{"formula": "magnesia", "case": "magnesium divacancy, charge -2, spin 1, about D2h symmetry, nucleus: Mg with 6 O at 2.01 to 2.16 Å, 2.04 Å from the atom with the most spin, mean of 4 alike", "xc": "PBEsol on HSE06 geometries", "quadrupole coupling eQVzz/h of ²⁵Mg [MHz]": -3.02, "net spin on the atom (in its Voronoi cell) [electrons]": 0.001}